Simulation summary

intermetallic Sc₂PdAl₃ in R3̄m; GGA-PBEsol; density of states within about 0.2 eV of the Fermi level: 0.735 states/eV per atom; shear modulus (Hill average): 69.28 GPa; Young's modulus (Hill average): 171.4 GPa; elastic constant C11: 197.2 GPa; elastic constant C12: 59.15 GPa; elastic constant C13: 60.92 GPa
intermetallic HfRu₂In in P4/mmm; GGA-PBEsol; density of states within about 0.2 eV of the Fermi level: 0.594 states/eV per atom; mean Fermi velocity: 4.097 10⁵ m/s; shear modulus (Hill average): 90.36 GPa; Young's modulus (Hill average): 236.2 GPa; elastic constant C11: 314.8 GPa; elastic constant C12: 138.2 GPa
InAlBi2 in R3m; HSE; density of states within about 0.2 eV of the Fermi level: 0.029 states/eV per atom
intermetallic Zr₂Pt₃Al in R3̄m; WC; density of states within about 0.2 eV of the Fermi level: 1.093 states/eV per atom
TaMoAs2 in Imm2, +1% biaxial strain in the (100) plane; GGA-PBEsol; density of states within about 0.2 eV of the Fermi level: 0.372 states/eV per atom; mean Fermi velocity: 4.596 10⁵ m/s; Drude plasma energy (mean over directions): 3.655 eV; resistivity times mean free path, ρλ (mean over directions): 18.34 10⁻¹⁶ Ω m²; energy relative to the unstrained cell: 3.105 meV/atom; mean in-plane stress, positive in tension: 2.970 GPa
intermetallic V₄MoAl in P4/mmm; mTASK; density of states within about 0.2 eV of the Fermi level: 0.718 states/eV per atom
intermetallic ScAg₄Al in F4̄3m; SCAN (remark: doubtful); density of states within about 0.2 eV of the Fermi level: 0.220 states/eV per atom
cesium technetium fluoride CsTcF₆ in Fm3̄m; MS1; density of states within about 0.2 eV of the Fermi level: 2.089 states/eV per atom
LiRh2Ge in Fm-3m, on the lattice of LiCu2Ge; HSE; density of states within about 0.2 eV of the Fermi level: 0.207 states/eV per atom; mean Fermi velocity: 10.50 10⁵ m/s
intermetallic BaRhIrGa₂ in I4̄m2; GGA-PBEsol; density of states within about 0.2 eV of the Fermi level: 0.318 states/eV per atom; shear modulus (Hill average): 42.20 GPa; Young's modulus (Hill average): 106.9 GPa; elastic constant C11: 157.3 GPa; elastic constant C12: 59.83 GPa; elastic constant C13: 49.57 GPa
intermetallic NbNi₂Ga in P4/mmm; LDA (VWN); density of states within about 0.2 eV of the Fermi level: 0.680 states/eV per atom; mean Fermi velocity: 4.589 10⁵ m/s
Sc4SbGaN2 in P-6m2; GGA-PBEsol; density of states within about 0.2 eV of the Fermi level: 0.450 states/eV per atom; shear modulus (Hill average): 74.66 GPa; Young's modulus (Hill average): 185.1 GPa; elastic constant C11: 219.9 GPa; elastic constant C12: 72.53 GPa; elastic constant C13: 64.19 GPa